{"compound": "Ti3FeRh2", "space_group": "P4/mmm", "system": "(101) surface, 11.2 Å film", "method": "optB88-vdW", "work function [eV]": 3.3}
{"compound": "WIr2Ga", "space_group": "P4/mmm", "system": "(110) surface, 10.0 Å film", "method": "r2SCAN", "work function [eV]": 4.8}
{"compound": "SrVCoP2", "space_group": "I-4m2", "system": "(100) surface, 7.6 Å film", "method": "WC", "work function [eV]": 3.4}
{"compound": "RuFeP4(110)", "space_group": "P2/m, #10", "system": "4.9 Å thick", "method": "PBEsol", "remark": "doubtful", "work function [eV]": 4.6}